{"formula": "Sn7Y3 (100) surface", "sg": "Cmmm", "case": "8.7 Å slab", "xc": "MVS", "density of states within about 0.2 eV of the Fermi energy [states/eV per atom]": 0.296}
{"formula": "Th5Pb3", "sg": "P63/mcm", "case": "Zr substituting for Th (8-fold site), 1 in 20", "xc": "DFT (r2SCAN)", "substitution energy E_sub [eV]": 0.20}
{"formula": "anosovite-type tantalum(V) nitride", "xc": "hybrid DFT (HSE06)", "theoretical maximum gap around the Fermi energy [eV]": 2.261, "theoretical energy gap between occupied and unoccupied states [eV]": 2.261}
{"formula": "VNbTa3 (100) surface", "sg": "C2/m", "case": "13.2 Å slab", "xc": "r²SCAN+SOC", "theoretical bandgap [eV]": 0.00}
{"formula": "Y3PtAl3Ge2", "sg": "P-62m", "case": "neutral Ge-on-Al antisite, 27-atom cell, from the pure elements", "xc": "hybrid DFT (HSE06)", "remark": "doubtful: it includes the strain energy of another functional's geometry", "defect formation enthalpy ΔHf [eV]": 0.79}
{"formula": "Al6Ru", "sg": "Cmcm", "case": "Pd on the Al site (Pd_Al) (site 3 of 3), substitution level 1/24", "xc": "BEEF-vdW", "density of states within about 0.4 eV of the Fermi energy [states/eV per atom]": 0.283}
{"formula": "SnZnAsSb", "sg": "I2_12_12_1", "case": "Al on the Sn site (Al_Sn), substitution level 1/8", "xc": "N12", "substitution energy E_sub [eV]": 0.11}
{"formula": "Nb2W3Mo4", "sg": "P-3m1", "case": "(0001) surface, 16.6 Å film", "xc": "mBEEF", "WF [eV]": 4.08}
{"formula": "Au4InSi", "sg": "P-1", "xc": "MACE-MPA-0 (machine-learned potential)", "remark": "without LO-TO splitting", "top zone-centre optical mode [cm⁻¹]": 294}
{"formula": "2H-niobium disulfide", "case": "W on the Nb site (W_Nb), substitution level 1/8", "xc": "r²SCAN+D3(BJ)", "remark": "doubtful: the cells may differ in a second way, such as a distortion that only some of them made, so their differences needn't come from the stated change", "density of states within about 0.4 eV of the Fermi energy [states/eV per atom]": 0.579}
{"formula": "SnMgP2O8", "sg": "C2/m", "case": "Bi on the Sn site (Bi_Sn), substitution level 1/4", "xc": "DFT-PBEsol", "net μ_spin per cell [Bohr magnetons]": 0.999, "max. atomic spin moment ms [Bohr magnetons]": 0.129}
{"formula": "WMo3ReS10", "sg": "Cm", "case": "sheet, 1 layer", "xc": "r²SCAN+D3(BJ)", "⟨dNN⟩ [Å]": 2.392, "vertical distance between the top and bottom atoms [Å]": 3.095, "unit cell dimension a [Å]": 3.216, "lattice parameter b [Å]": 27.51}
{"formula": "TiPdGe", "sg": "P-62m", "case": "Pb substituting for Ge (next to 6 Pd and 3 Ti), 11.1% Pb", "xc": "AM05", "remark": "doubtful: the average over energy may be far from the value at the Fermi level itself, and can even change the other way", "density of states within about 0.4 eV of the Fermi energy [states/eV per atom]": 0.659}
{"formula": "zinc-blende indium phosphide", "case": "Ir on the In site (Ir_In), substitution level 1/16", "xc": "DFT (r2SCAN)", "substitution energy E_sub [eV]": 1.89}
{"formula": "Ce2Si7", "sg": "Cmmm", "xc": "SCAN", "density of states within about 0.4 eV of the Fermi energy [states/eV per atom]": 0.882}
{"formula": "Cs2KRhF6", "sg": "Fm-3m", "xc": "r²SCAN+SOC", "remark": "doubtful: it includes the strain energy of another functional's geometry", "formation energy per atom [eV/atom]": -2.66}